DFT results

[r2SCAN] rhombohedral Fe3Al13 (R3c, rhombohedral): interband contribution to ε_2 at 0.5 eV = 53, interband contribution to ε_2 at 0.75 eV = 26, interband contribution to ε_2 at 1 eV = 31, interband contribution to ε_2 at 1.25 eV = 37, interband contribution to ε_2 at 1.5 eV = 31, interband contribution to ε_2 at 2 eV = 28
[r2SCAN] monoclinic Fe3Ir (P2/m, monoclinic): interband contribution to ε_2 at 0.5 eV = 68, interband contribution to ε_2 at 0.75 eV = 60, interband contribution to ε_2 at 1 eV = 42, interband contribution to ε_2 at 1.25 eV = 32, interband contribution to ε_2 at 1.5 eV = 30, interband contribution to ε_2 at 2 eV = 21
[r2SCAN] orthorhombic CaIrGa4 (Pmma, orthorhombic): interband contribution to ε_2 at 0.5 eV = 30, interband contribution to ε_2 at 0.75 eV = 15, interband contribution to ε_2 at 1 eV = 14, interband contribution to ε_2 at 1.25 eV = 17, interband contribution to ε_2 at 1.5 eV = 18, interband contribution to ε_2 at 2 eV = 31
[r2SCAN] rhombohedral MnRh3Zn3 (R-3m, rhombohedral): interband contribution to ε_2 at 3 eV = 14, interband contribution to ε_2 at 5 eV = 6.7